Formula & Symmetry & System & Method & Remark & A(¹¹⁵In) principal value (smallest in magnitude) [MHz] & A(¹¹⁵In) principal value (second largest in magnitude) [MHz] & Largest-magnitude principal value of the ¹¹⁵In hyperfine tensor [MHz] \\
\hline
c-In2O3 & - & beryllium on the indium site, charge 0, spin 1/2, on the In site with 6 O at a mean 2.19 Å, about C1 symmetry, nucleus: In with 6 O at 2.13 to 2.28 Å, 4.75 Å from the atom with the most spin & DFT-HSE06 & a lower, rearranged state exists; the isotropic part lacks core polarization & -35.9 & -40.9 & -41.2 \\
zincblende InP & F-43m & indium-on-phosphorus antisite, charge +3, spin 1/2, about Cs symmetry, nucleus: In with 4 P at 2.54 to 2.57 Å, 6.52 Å from the atom with the most spin, mean of 2 alike & DFT-HSE06 & this charge is never the stable one; the isotropic part lacks core polarization & 10.8 & 11.5 & 24.0 \\
baddeleyite-type HfO2 & - & nitrogen–indium defect pair (N_O–In_Hf), charge +1, spin 1/2, on the O site with 3 Hf at a mean 2.08 Å, about C1 symmetry, nucleus: In with 6 O at 2.09 to 2.31 Å, part of the defect, 3.1 Å from the atom with the most spin & DFT-HSE06 & the isotropic part lacks core polarization & 0.98 & 1.15 & 2.41 \\
diamond cubic Si & Fd-3m & selenium–indium defect pair (Se_Si–In_Si), charge 0, spin 1/2, about C3v symmetry, nucleus: In with 3 Si at 2.51 Å and 1 Se at 2.74 Å, part of the defect, 4.12 Å from the atom with the most spin & DFT-HSE06 & probably depends on the cell's size; the isotropic part lacks core polarization & 9.50 & 9.50 & 28.1 \\